{"formula": "Co₂Mo", "sg": "Immm", "xc": "BLYP", "density of states within about 0.2 eV of the Fermi level [states/eV per atom]": 1.346, "mean Fermi velocity [10⁵ m/s]": 2.729, "spin polarisation near the Fermi level [%]": -35.18, "largest spin moment on one atom [μB]": 0.584}
{"formula": "Sc₂N", "sg": "P-3m1", "case": "constrained to the Sc₂O lattice", "xc": "HSE06 hybrid DFT", "density of states within about 0.2 eV of the Fermi level [states/eV per atom]": 0.648, "mean Fermi velocity [10⁵ m/s]": 3.246}
{"formula": "MoTi₂Ge₂", "sg": "C2/m", "xc": "HSE06 hybrid DFT", "density of states within about 0.2 eV of the Fermi level [states/eV per atom]": 0.436}
{"formula": "La6Al2O", "sg": "Fm-3m", "case": "+1.5% uniaxial strain along [110], other dimensions held", "xc": "HISS", "density of states within about 0.2 eV of the Fermi level [states/eV per atom]": 0.711, "energy relative to the unstrained cell [meV/atom]": 1.695, "uniaxial stress, positive in tension [GPa]": 1.213}